Computed values

At the PET-OMat-S+D3(BJ) (machine-learned potential) level, Al5 In2 P4 Sb3 (space group Cm) shows a bulk modulus of 64 GPa.

At the PBEsol level, Ag2 Au7 (space group P-31m) shows a bulk modulus of 163 GPa.

At the MACE-MPA-0 (machine-learned potential) level, K4TlInCl6 (space group C2/m) shows a bulk modulus of 17 GPa.

According to r²SCAN, Au7 Cd2 Ga2 (space group C2/m) has a bulk modulus of 82 GPa.

At the PET-MAD-S 1.6 (machine-learned potential) level, Al2SbP (space group P-4m2) shows a bulk modulus of 63 GPa.

At the PBEsol level, Ca3 Sr4 Zn2 (space group C2/m) shows a bulk modulus of 17 GPa.

According to PBEsol, ordered PdIn0.5Ga0.5 (space group P6_3/mmc) has a bulk modulus of 135 GPa.

According to PBEsol, La1 N1 Ru2 Si2 (space group I4/mmm) has a bulk modulus of 183 GPa.

According to PET-MAD-S 1.6 (machine-learned potential), ZnCd5Se3TeS2 (space group Pm) has a bulk modulus of 51 GPa.

According to PBEsol, Hf3TiN (space group Pm-3m) has a bulk modulus of 161 GPa.

At the PBEsol level, ScTeSe (space group Cmcm) shows a bulk modulus of 46 GPa.

At the r²SCAN level, Hf1 Mg3 N6 Zr2 (space group C2/m) shows a bulk modulus of 195 GPa.

At the PET-MAD-S 1.6 (machine-learned potential) level, P1 Sc3 Te1 (space group P2_1/m) shows a bulk modulus of 79 GPa.

According to PBEsol, Bi1 Cs1 Sn1 (space group P6_3mc) has a bulk modulus of 21 GPa.

According to PET-MAD-S 1.6 (machine-learned potential), As1 Sc1 Te1 (space group P4/nmm) has a bulk modulus of 68 GPa.

At the PBEsol level, Cu2 Sr2 Zn1 (space group Immm) shows a bulk modulus of 33 GPa.